{"formula": "ScPdAuAg", "sg": "#119", "case": "(100) surface, 4.0 Å slab", "xc": "DFT-PBEsol", "WF [eV]": 4.48}
{"formula": "MgSc3Fe2", "sg": "#123", "case": "(110) surface, 8.8 Å slab", "xc": "DFT-PBEsol", "DOS within ~0.2 eV of E_F [states/eV per atom]": 1.289, "spin polarization around the Fermi energy [%]": -38.11, "highest spin moment of any atom [Bohr magnetons]": 1.784}
{"formula": "MnAu2Zn", "sg": "#225", "case": "(110) surface, 6.6 Å slab", "xc": "DFT-HSE06", "theoretical E_g [eV]": 0.00}
{"formula": "Co4PdAl5", "sg": "#123", "case": "(110) surface, 6.0 Å slab", "xc": "DFT-PBEsol", "WF [eV]": 4.87}
{"formula": "RaCd2P2", "sg": "#139", "case": "(101) surface, 12.2 Å slab", "xc": "DFT-HSE06", "electron affinity [eV]": 3.58}
{"formula": "YGaI", "sg": "#164", "case": "free-standing 2D crystal, 1 monolayer", "xc": "DFT (LDA)", "theoretical E_g [eV]": 0.00}
{"formula": "Ga2Al2NP3", "sg": "#156", "xc": "SCAN+rVV10", "remark": "doubtful: it includes the strain energy of another functional's geometry", "enthalpy of formation [eV per atom]": -0.53}
{"formula": "Ta2CrFe3", "sg": "#166", "xc": "DFT-r2SCAN", "DOS within ~0.4 eV of E_F [states/eV per atom]": 0.797, "spin polarization around the Fermi energy [%]": 31.69, "highest spin moment of any atom [Bohr magnetons]": 2.287}
{"formula": "MgSc3Au2", "sg": "#123", "xc": "DFT-PBEsol", "C33 [GPa]": 76.55, "C44 [GPa]": 51.25, "Voigt-Reuss-Hill Poisson ratio ν_VRH": 0.306, "aggregate compressional wave velocity V_P [km s⁻¹]": 3.989, "v_t (polycrystal) [km s⁻¹]": 2.109, "θ_D^el [K]": 258.4}
{"formula": "Ni3Ti-type TiPd3", "case": "In at the Pd position (site 2 of 2), 1 out of 36", "xc": "DFT-r2SCAN", "a [angstrom]": 5.518, "c lattice constant [angstrom]": 9.059, "average nearest-neighbor distance at the 12-coordinate dopant site [angstrom]": 2.817, "per-atom volume change ΔV/V_0 [%]": 0.976}
{"formula": "ordered Hf0.75Zr0.25Se2", "sg": "#1", "xc": "LAK", "remark": "doubtful: it includes the strain energy of another functional's geometry", "ZrSe2–HfSe2 mixing energy (Pca21 endmembers as reference) [meV per atom]": 0.100}
{"formula": "In4Ga2P3As3", "sg": "P-4m2", "case": "neutral In-on-As antisite (next to 4 Ga), 24-atom cell, from the pure elements", "xc": "DFT-PBEsol", "remark": "doubtful", "formation enthalpy [eV]": 2.13}